Calculated properties

## Mo2 S3 Se4 Te1 W2 [Pm, No. 6]
r2SCAN+D3(BJ) results
remark: doubtful
conduction-band effective mass: 0.63 m_e

## TaSiAs [P4/nmm]
LAK results
average DOS within approximately ±0.4 eV of the Fermi level: 0.222 states/eV per atom